Computed values

1. AsCdGePSn [P1], at T = 600 K: r2SCAN frequency below which heat is carried (50%) 37 cm-1, frequency below which heat is carried (90%) 86 cm-1
2. aragonite-type BLaO$_{3}$, at T = 600 K: r2SCAN frequency below which heat is carried (50%) 67 cm-1, frequency below which heat is carried (90%) 245 cm-1
3. Ca$_{6}$GaN$_{5}$ [P6$_{3}$/mcm], at T = 600 K: r2SCAN frequency below which heat is carried (50%) 85 cm-1, frequency below which heat is carried (90%) 234 cm-1
4. CoGaSe$_{8}$V$_{3}$ [R3m], at T = 300 K: r2SCAN frequency below which heat is carried (50%) 43 cm-1, frequency below which heat is carried (90%) 70 cm-1
5. Cl$_{6}$HfNi [P$\bar{3}$1c], at T = 600 K: r2SCAN+U+rVV10 frequency below which heat is carried (50%) 37 cm-1, frequency below which heat is carried (90%) 73 cm-1
6. InCrO3 [Pnma], at 600 K: r2SCAN+U frequency below which heat is carried (50%) 68 cm-1, frequency below which heat is carried (90%) 379 cm-1
7. CoO$_{10}$P$_{2}$V$_{2}$ [P2$_{1}$/c], at T = 300 K: r2SCAN+U frequency below which heat is carried (50%) 68 cm-1, frequency below which heat is carried (90%) 254 cm-1
8. olivine-type GeMg$_{2}$Se$_{4}$, at T = 600 K: r2SCAN frequency below which heat is carried (50%) 42 cm-1, frequency below which heat is carried (90%) 88 cm-1
9. dolomite-type B$_{2}$CaO$_{6}$Sn, at T = 600 K: r2SCAN frequency below which heat is carried (50%) 83 cm-1, frequency below which heat is carried (90%) 206 cm-1
10. Cs3AlO3 [P21/c], at 300 K: r2SCAN frequency below which heat is carried (50%) 27 cm-1, frequency below which heat is carried (90%) 295 cm-1
11. Eu$_{5}$O$_{12}$Ru$_{2}$ [C2/m], at T = 600 K: r2SCAN frequency below which heat is carried (50%) 59 cm-1, frequency below which heat is carried (90%) 220 cm-1
12. SnSeS [C2/m], at 600 K: r2SCAN+rVV10 frequency below which heat is carried (50%) 46 cm-1, frequency below which heat is carried (90%) 111 cm-1
13. CdF$_{6}$Sn [R$\bar{3}$], at T = 300 K: r2SCAN frequency below which heat is carried (50%) 38 cm-1, frequency below which heat is carried (90%) 128 cm-1
14. C$_{7}$V$_{8}$ [P4$_{3}$32], at T = 600 K: r2SCAN frequency below which heat is carried (50%) 122 cm-1, frequency below which heat is carried (90%) 192 cm-1
15. CrGeO$_{6}$Sb [P4$_{2}$nm], at T = 600 K: r2SCAN+U frequency below which heat is carried (50%) 99 cm-1, frequency below which heat is carried (90%) 253 cm-1
16. CaF2-type CoSi$_{2}$, at T = 600 K: r2SCAN frequency below which heat is carried (50%) 137 cm-1, frequency below which heat is carried (90%) 306 cm-1
17. Hg$_{2}$INaO$_{2}$ [P6$_{2}$22], at T = 300 K: r2SCAN frequency below which heat is carried (50%) 35 cm-1, frequency below which heat is carried (90%) 103 cm-1
18. BaGa$_{2}$O$_{4}$ [P6$_{3}$], at T = 300 K: r2SCAN frequency below which heat is carried (50%) 36 cm-1, frequency below which heat is carried (90%) 164 cm-1
19. O$_{8}$Sr$_{2}$Zr$_{3}$ [C2/m], at T = 600 K: r2SCAN frequency below which heat is carried (50%) 57 cm-1, frequency below which heat is carried (90%) 169 cm-1
20. InKO$_{6}$Te$_{2}$ [Pnma], at T = 300 K: r2SCAN frequency below which heat is carried (50%) 41 cm-1, frequency below which heat is carried (90%) 151 cm-1
21. ThNI [P4/nmm], at 600 K: r2SCAN+rVV10 frequency below which heat is carried (50%) 62 cm-1, frequency below which heat is carried (90%) 430 cm-1
22. H$_{3}$KNO$_{3}$P [P2$_{1}$/c], at T = 300 K: r2SCAN frequency below which heat is carried (50%) 56 cm-1, frequency below which heat is carried (90%) 133 cm-1
23. CeCsTe$_{4}$ [P4/nbm], at T = 300 K: r2SCAN+rVV10 frequency below which heat is carried (50%) 27 cm-1, frequency below which heat is carried (90%) 65 cm-1
24. stannite-type Cu$_{2}$MnS$_{4}$Sn, at T = 300 K: r2SCAN frequency below which heat is carried (50%) 38 cm-1, frequency below which heat is carried (90%) 69 cm-1